{"compound": "rhombohedral NiZnSn₂O₆", "space_group": "R3, no. 146", "method": "DFT (PBEsol)", "CBM effective mass [m0]": 0.22}
{"compound": "HfPS", "space_group": "P4/nmm", "method": "DFT (PBEsol)", "lowest optical-branch frequency at the BZ center (negative for an imaginary mode) [cm-1]": 74.96, "phonon resistivity ρph perpendicular to c at T = 300 K [uOhm cm]": 20.48, "ρph(300 K) along c [uOhm cm]": 126.2, "λe-ph": 0.586, "electron mean free path (EMFP) at 300 K [nm]": 5.527}
{"compound": "tetragonal Ca₃SnS₄", "space_group": "P4/mmm, no. 123", "system": "pressure: 6 GPa", "method": "BEEF-vdW", "volume [Å³/atom]": 22}
{"compound": "monoclinic Al₃Ga₂Sb₂As₃", "space_group": "Cm, no. 8", "method": "hybrid DFT (HSE06)", "a [Å]": 13.77, "b [Å]": 4.154, "c [Å]": 10.15, "calculated density [g/cc]": 4.530, "avg. NN distance rNN [Å]": 2.499, "lattice parameter β (conventional cell) [degrees]": 119.6}
{"compound": "monoclinic BaSr₃Ca₂O₆", "space_group": "C2/m, no. 12", "method": "r2SCAN+D3(BJ)", "Γ-point frequency of the computational cell's topmost phonon branch [cm-1]": 424.3}
{"compound": "orthorhombic iron tetrafluoride (FeF₄)", "space_group": "Cmmm, no. 65", "method": "hybrid DFT (HSE06)", "remark": "not the ground state", "total magnetic moment per atom [μB/atom]": 0.0}
{"compound": "tetragonal Cu₄TiTe₄", "space_group": "I4̄2m, no. 121", "system": "+0.75% uniaxial deformation along [110]", "method": "DFT (PBEsol)", "volume [Å³/atom]": 23}
{"compound": "hexagonal KLiS", "space_group": "P6̄m2, no. 187", "method": "DFT (PBEsol)", "calculated band gap Eg [eV]": 2.5}
{"compound": "tetragonal Sc₃Li₂Zn", "space_group": "P4/mmm, no. 123", "method": "MACE-MPA-0 (machine-learned potential)", "volume [Å³/atom]": 20}
{"compound": "trigonal Ta₂Ti₃CN₄", "space_group": "P3m1, no. 156", "method": "DFT (r2SCAN)", "total magnetic moment per atom [μB/atom]": 0.1}
{"compound": "trigonal Si₇Ge₉", "space_group": "P3m1, no. 156", "system": "+1.6% uniaxial deformation along [0001]", "method": "Tersoff (force field)", "volume [Å³/atom]": 22}
{"compound": "monoclinic LuInO₃", "space_group": "P2₁/m, no. 11", "system": "fixed LuYO₃ cell", "method": "DFT (r2SCAN)", "avg. NN distance rNN [Å]": 2.147, "average In-site bond length (5 nearest neighbors) [Å]": 2.160}
{"compound": "monoclinic Cd₂MgHg₂ZnS₆", "space_group": "Cm, no. 8", "method": "DFT (r2SCAN)", "volume [Å³/atom]": 24}
{"compound": "triclinic CoSnCl₄F₂", "space_group": "P1̄, no. 2", "method": "HSEsol", "remark": "doubtful", "hole conductivity effective mass (directional harmonic mean) [m0]": 2.480}
{"compound": "triclinic Tl₃Ga₃SeS₂Te₃", "space_group": "P1, no. 1", "method": "r2SCAN+D3(BJ)", "volume [Å³/atom]": 30}
{"compound": "YZnGa", "space_group": "P63mc", "method": "HSE12", "calculated band gap Eg [eV]": 0.0}